First-principles data

r2SCAN predicts that an In atom (with a share of the trapped electrons; neighbours O at 2.13, 2.15, 2.21, 2.40 and 2.43 Å; nearest metal In at 2.84 Å; 3.62 Å from the defect) at interstitial H (charge -1; as a hydroxyl; nearest metals Zn at 2.4 Å, Zn at 2.5 Å, In at 2.6 Å, Zn at 3.0 Å and Ga at 3.4 Å) in amorphous InGaZnO4 (remark: a learned potential made the glass; metals trap two of the electrons, and in HSE06 such forms are almost never as stable as charge +1) has a gain of s electrons in the atom's sphere (relative to the same atom without the defect) of 0.09.